| compound | symmetry | system | experiment | method | remark | result |
|---|---|---|---|---|---|---|
| hexagonal cesium hydride (CsH) | P63/mmc | (10-10) face, 7.4 Å film | - | PET-OMAD-S+D3(BJ) (machine-learned potential) | - | surface energy 0.3 J/m2 |
| Sc3Pt2Sn3 | P-62m | (10-10) surface, 12.8 Å film | - | DFT-HSE06 | - | calculated band gap 0.0 eV |
| tetragonal Nb3Ag2 | I4/mmm | - | - | vdW-DF3-opt1 | doubtful: it includes the strain energy of another functional's geometry | energy of formation 0.1 eV/atom |
| rhombohedral Pt3Cu4 | R3m | - | - | vdW-DF | - | density of states within about 0.2 eV of the Fermi level 0.478 states/eV per atom |
| rock-salt strontium oxide | Fm-3m | - | refractive index 1.87 (rock-salt, at 589 nm) | G0W0+BSE | - | refractive index at 589 nm with excitons 1.984 |
| tetragonal Pd3AgCu2 | P4/mmm | neutral silver-on-copper antisite, 24-atom cell | - | r2SCAN+SOC | - | density of states within about 0.4 eV of the Fermi level 0.895 states/eV per atom |
| tetragonal Ta2MnFe | P4/mmm | - | - | r2SCAN-L | - | net moment 0.2 μB/atom |
| Pd2Se3 | - | freestanding sheet | - | DFT-r2SCAN | - | electron affinity 4.4 eV |
| tetragonal SrCa2Au3(1 1 0) | P4/mmm | 10.3 Å film | - | DFT-HSE06 | - | density of states within about 0.2 eV of the Fermi level 0.579 states/eV per atom |
| trigonal ordered Cd0.5Zn0.5O | P3m1 | substitutional indium on the cadmium site (site 2 of 3), 11.1% In | - | DFT-r2SCAN | - | lattice constant a 3.394 Å; lattice constant c 16.89 Å; mean distance from the doped site to its 4 nearest neighbours 2.065 Å; change in volume per atom -0.188 % |
| rhombohedral GST124 (GeSb2Te4) | R3m | substitutional rhodium on the germanium site, 1 in 7 | - | AK13 | - | calculated gap between filled and empty levels 0.000 eV |
| tetragonal ordered HfSi0.5Ge0.5O4 | I-4m2 | - | - | DFT-r2SCAN | - | hole mass (harmonic mean over directions) 2.619 m_e; energy of mixing from HfSiO4 and HfGeO4 in the I41/amd structure 6.810 meV/atom |
| rhombohedral Sc2Rh3Sn2 | R3m | substitutional silicon on the tin site (11-fold site), 1 in 8 | - | DFT-r2SCAN | - | density of states within about 0.4 eV of the Fermi level 0.401 states/eV per atom |
| tetragonal BaPdCuSb2(1 0 0) | P4/nmm | 7.0 Å film | - | DFT-PBEsol | - | calculated band gap 0.0 eV |
| orthorhombic SrTiSi2O7 | Cmcm | substitutional antimony on the silicon site, 1 in 8 | - | DFT-r2SCAN | - | net spin moment of the cell 1 μB; largest spin moment on one atom 0.184 μB |
| tetragonal TiRu2Pt2Al3 | P4mm | substitutional gold on the ruthenium site (next to 4 Al, 1 Pt, 5 Ru and 4 Ti), 1 in 8 | - | r2SCAN-L | - | density of states within about 0.4 eV of the Fermi level 0.414 states/eV per atom |